Calculated properties

r²SCAN gives LiBiOSe (P4/nmm) (-2.25% biaxial strain in the (001) plane) a total (electronic + ionic) dielectric constant of 55.

PBEsol predicts that tetragonal AsTe (I4/mmm) (remark: without LO-TO splitting) has a highest Γ-point phonon frequency of 201 cm-1.

r²SCAN predicts that ilmenite-type ZnGeO3 (R-3) (+1.5% biaxial strain in the (11-20) plane) has a lowest zone-centre optic mode frequency (negative when imaginary) of 122.0 cm-1, a mean electronic dielectric constant ε∞ of 4.037 and a static refractive index n(0) averaged over directions of 2.009.

PBEsol predicts that tetragonal RuIn3 (P42/mnm) (+1.6% uniaxial strain along [110]) (remark: without LO-TO splitting) has a highest Γ-point phonon frequency of 248 cm-1.

HSE06+D3(BJ) gives InGaAt6 (C2) (remark: without LO-TO splitting) a highest Γ-point phonon frequency of 166 cm-1.

GFN1-xTB (tight binding) gives monoclinic In5P2As3 (Cm) a lowest zone-centre optic mode frequency (negative when imaginary) of 26.06 cm-1.

DD-r2SCANH predicts that trigonal Pb2CaS3 (P-3m1) has a calculated E_gap of 2.0 eV.

r²SCAN gives trigonal Ta5WCN5 (P3m1) an average DOS within approximately ±0.4 eV of the Fermi level of 0.212 states/eV per atom.

TASK gives rhombohedral LuLiSTe (R-3m) (remark: doubtful) an electron band mass of 1.02 m_0.

DD-PBE0 predicts that BaAs2B2O7 (R32) has a calculated Eg^dir of 6.646 eV.

r²SCAN gives V3Al (Pm-3n) (+1.5% uniaxial strain along [110]) a V/N of 14 Å³ per atom.

PBEsol predicts that monoclinic Ca2CoPt3 (C2/m) has a bulk modulus B0 of 136 GPa.

r²SCAN predicts that tetragonal Ca4La4IrRu (I4/mmm) (-1% biaxial strain in the (001) plane) (remark: without LO-TO splitting) has a highest Γ-point phonon frequency of 208 cm-1.

PBEsol predicts that CdAlAsSe (R3m) (-1% biaxial strain in the (0001) plane) has a V/N of 25 Å³ per atom.

r2SCAN+rVV10 predicts that orthorhombic Ti2Sn (Cmmm) has a calculated E_gap of 0.0 eV.

HSEsol predicts that RhCu5 (P4/mmm) has a calculated E_gap of 0.0 eV.

r2SCAN+D3(BJ) gives tetragonal Cs2RuO2Cl4 (I4/mmm) a harmonic mean of the directional hole effective masses of 3.272 m_0.

HSE06 gives orthorhombic Nb6MoW3 (Amm2) a V/N of 17 Å³ per atom.

PET-OMat-S (machine-learned potential) predicts that cubic IrPdSi (F-43m) has a V/N of 15 Å³ per atom.

PBEsol gives monoclinic InGa3NAs3 (Pm) (+2% biaxial strain in the (010) plane) a lowest zone-centre optic mode frequency (negative when imaginary) of 54.95 cm-1.

MACE-MPA-0 (machine-learned potential) gives KSr2InBr6 (R3) (remark: without LO-TO splitting) a highest Γ-point phonon frequency of 134 cm-1.

SevenNet-l3i5 (machine-learned potential) gives tetragonal NaAuZn2Sn (I4mm) (on the lattice of SrAuZn2Sn) (remark: without LO-TO splitting) a highest Γ-point phonon frequency of 134 cm-1.

PBEsol gives monoclinic La3YIn4S12 (Pm) a V/N of 22 Å³ per atom.

BEEF-vdW gives rhombohedral BaPdAu2 (R-3m) a basal-plane ρλ of 11.19 10⁻¹⁶ Ω m² and a ρ × λ parallel to the c axis of 38.52 10⁻¹⁶ Ω m².

LDA predicts that scheelite-type barium tungstate (I41/a) has a V/N of 16 Å³ per atom.

AM05 predicts that orthorhombic RbHg2InSe4 (I222) has an electron band mass of 0.29 m_0.

r2SCAN+SOC gives W3Mo3Al2C4 (P-3m1) an E_f of 0.0 eV per atom.

B1WC predicts that CsKPH (P3m1) has a calculated E_gap of 1.9 eV.

PBEsol gives AgSrCO3F (P-6m2) a V/N of 15 Å³ per atom.

PBEsol predicts that orthorhombic TiTaNi2Al4 (Pmm2) has a V/N of 14 Å³ per atom.

rVV10 predicts that monoclinic TaSeS (P2/m) (remark: without LO-TO splitting) has a highest Γ-point phonon frequency of 334 cm-1.

r²SCAN predicts that tetragonal MgLa2Hg3 (P4/mmm) has an E_f of -0.5 eV per atom.